Q: What does GGA-PBE give for hcp hafnium metal(10-10) (film 11.1 angstroms in thickness)?
A: The WF is 3.9 eV.
As measured, Hf (P63/mmc) has a work function of 3.53 eV (Richardson plot, bulk metal, thermionic emission).